Within r2SCAN, Hf3ZrN4 in Cmmm is found to have an E_f of -1.90 eV per atom.

Within r2SCAN+U+rVV10, Ga2VO4 in Imma is found to have a net spin moment of 0.00 μ_B/atom.

CuMg2GaS4 in Pmn21 was studied in HSE06, where its calculated band gap equals 3.04 eV.

the Pt2Cd(1 1 4) surface in I41/amd was studied in RPBE, where its work function equals 4.60 eV.

Within r2SCAN, V_S^0 in Ag3Rh2IrS6 in C2/m (S-rich growth conditions) is found to have a defect formation energy of 2.22 eV.

Within r2SCAN, the Hf4NbC4(0 0 1) surface in I4/m is found to have a meta-GGA (r2SCAN) adsorption energy for *F of -2.262 eV.

the Ca3Pd4As4(1 2 1) surface in Immm was studied in r2SCAN, where its surface energy γ equals 0.78 J m-2.

Within r2SCAN, the Li3RhH4(0 0 1) surface in Cmcm is found to have a surface energy γ of 0.43 J m-2.

Ca5TeS4 in I4/mmm was studied in TDDFT on the F centre (PBE0, in an embedded cluster), where its mean F-band absorption energy E_abs from time-dependent DFT equals 2.68 eV, its lowest F-center absorption energy (TDDFT) equals 2.45 eV and its F-center band splitting (TDDFT) equals 0.35 eV.

Pb3Zr2TiO9 in P3m1 was studied in HSE06, where its calculated minimum direct energy gap equals 4.01 eV and its calculated band gap with SOC equals 3.75 eV.

Within r2SCAN+rVV10, the YAg2(0 0 1) surface in I4/mmm is found to have a surface energy γ of 1.57 J m-2.

Ti5Co2Zn4 in Pbam was studied in r2SCAN (remark: the magnetic order is undecided), where its net spin moment equals 0.00 μ_B/atom.